V_O point defect at the 180° DW on (010) in o-HfO2 (Pca2_1), tetragonal order parameter of equal sign on both sides, polar layers in registry, charge q = +2, defect at (0.25, 0.25, 0.25) referred to the nonpolar parent cell, O site (CN 4), 53 Å² of wall per defect by PBEsol on r²SCAN+rVV10 geometries (remark: not checked against measurements; uncorrected for its images' field, which can attract the wall) → absolute energy difference between the two domains 0.001 eV
Al in place of Hf paired with a vacancy of O at the head-to-tail 90° domain wall on (011) in polar orthorhombic (Pca21) Hf0.5Zr0.5O2, a twin that exchanges b and c, by the operation (a,c,b), cations ordered in planes that alternate along a, charge +1, defect at (0, 0, 0) and (0.25, -0.25, -0.25) of the non-polar parent's cell, 3-fold O site, one defect per 75 Å² of wall by r²SCAN on r²SCAN+rVV10 geometries (remark: not checked against measurements; the periodic cell distorts the wall's potential step; uncorrected for its images' field, which can attract the wall) → absolute energy difference between the two domains 0.000 eV
La_Hf–V_O pair at the 180° (100) DW in polar o-phase HfO2 (Pca2_1), DW with no tetragonal-mode reversal or polar-layer shift, charge state +1, complex at (0, 0, 0) and (0.25, -0.25, -0.25) of the nonpolar parent, 3-coordinate O site, 51 Å² of DW per complex by r²SCAN+rVV10 (remark: not checked against measurements; uncorrected for its images' field, which can attract the wall) → absolute energy difference between the two domains 0.956 eV
interstitial O at the 180° domain wall on (010) in polar orthorhombic (Pca21) Hf0.5Zr0.5O2, cations ordered in alternating (001) layers, Pbca-type wall reversing the tetragonal pattern but keeping polar-layer registry, q = -2 defect on the (0.5, 0, 1) site of the paraelectric parent cell, one per 53 Å² of wall by HSE06 on r²SCAN+rVV10 geometries (remark: not checked against measurements; the defect partly reverses its neighbours; the defect changes its form as the wall passes; uncorrected for its images' field, which can attract the wall) → absolute energy difference between the two domains 0.001 eV